crystal	system	method	remark	out-of-plane IR intensity per cell [km/mol]
Ru(0001), with a quarter layer of O in hcp hollows (2×2)	band of the antisymmetric Ti-O stretch of O bonded to three Ru and Ti (mixed with the Ru-O stretch of O bonded to three Ru and Ti; one mode per cell) at the reacting site after the step TiCl4 → TiCl3* + Cl*, 1.0 nm² cell	rev-vdW-DF2	not checked against measurements; the product may have lower forms	8.9
hydroxylated (101) face of α-cristobalite SiO<sub>2</sub> with 4.9 OH nm⁻² present as single silanols	band of the symmetric Si-C stretch of CH3 bonded to Si (mixed with the symmetric Si-O stretch of O bonded to two Si; one mode per cell) at the reacting site before the step O-SiMe3* + SiH2(NEt2)2 → O-SiH2(NEt2)* + SiMe3(NEt2) (earlier: SiMe3(NMe2) binds at O-H and loses NMe2 as HNMe2), lateral cell size 1.6 nm²	DFT-PBEsol	not checked against measurements; less sure, as it couples to atoms that were held	5.6